## Ti2Cl3I3 (space group Amm2), Pb-for-Ti substitution, site fraction 1/8
LDA results
remark: doubtful: the moment doesn't fit the electron count, so bands are partly filled on this k-mesh
net magnetic moment of the simulation cell (spin only): 1.503 μB
maximum atom-resolved spin moment: 0.436 μB

## SrBeAsH (space group P3m1), neutral H self-interstitial, 36 atoms per supercell
LDA results
remark: doubtful
net magnetic moment of the simulation cell (spin only): 0.363 μB
maximum atom-resolved spin moment: 0.036 μB

## M'-type YTaO4, Nb-for-Y substitution, site fraction 1/4
r²SCAN+rVV10 results
net magnetic moment of the simulation cell (spin only): 2 μB
maximum atom-resolved spin moment: 1.167 μB

## Na3Fe3Se6H2O22 (space group P1), near pair
r2SCAN results
net magnetic moment of the simulation cell (spin only): 13 μB
maximum atom-resolved spin moment: 4.076 μB

## EuMg2H6 (space group P4/mmm), Cd-for-Mg substitution, site fraction 1/8
r2SCAN results
net magnetic moment of the simulation cell (spin only): 28 μB
maximum atom-resolved spin moment: 6.774 μB

## modified spinel Mg2SiO4, Nb-for-Si substitution, site fraction 1/4
vdW-DF2 results
net magnetic moment of the simulation cell (spin only): 1 μB
maximum atom-resolved spin moment: 0.725 μB

## Rb2Ag2SeTe (space group P-6m2), neutral Ag on the Te site, 24 atoms per supercell
AM05 results
remark: doubtful
net magnetic moment of the simulation cell (spin only): 0.331 μB
maximum atom-resolved spin moment: 0.064 μB

## CaSiO3-walstromite, Ta-for-Ca substitution (site 2 of 3), site fraction 1/6
PBEsol results
net magnetic moment of the simulation cell (spin only): 3 μB

## FeSi2 (space group Cmce), Co substituting for Fe (site 2 of 2), 1 in 8
HSE06 results
net magnetic moment of the simulation cell (spin only): 1 μB

## ZnRhF6 (space group R-3), Bi-for-Rh substitution, site fraction 1/4
r²SCAN+rVV10 results
net magnetic moment of the simulation cell (spin only): 4 μB
maximum atom-resolved spin moment: 0.732 μB

## wurtz-stannite Ag2CdSiS4, As-for-S substitution (site 1 of 3), site fraction 1/16
vdW-DF-C09 results
net magnetic moment of the simulation cell (spin only): 0.927 μB
maximum atom-resolved spin moment: 0.391 μB

## LiNbO2 (space group R3m), Mo substituting for Nb, 1 in 13
PBEsol results
net magnetic moment of the simulation cell (spin only): 1 μB
maximum atom-resolved spin moment: 0.218 μB